{"formula": "YRuSi (yttrium ruthenium silicide)", "sg": "P-6m2, no. 187", "xc": "RPA@r2SCAN", "ΔHf [eV/atom]": -0.60}
{"formula": "ordered Cd0.8Zn0.2Se0.4Te0.6", "sg": "R3m, no. 160", "xc": "PBEsol", "ΔHf [eV/atom]": -0.45}